ordered CsGeCl₁.₅Br₁.₅ (Cm)
functional: DFT-LDA
formation energy per atom: -1.46 eV per atom

delafossite PdCoO₂
functional: DFT (PBEsol)
Fermi velocity averaged over the Fermi surface: 4.823 10⁵ m/s

ZnBi₂TiO₆ (P4/mmm)
functional: DFT-LDA
calculated E_gap: 0.00 eV

Sn2SSe3 (Pm), +2.4% uniaxial strain along [001]
functional: DFT (PBE)
remark: doubtful: the k-points may have missed a band edge, or a crossing of bands
calculated E_gap: 0.47 eV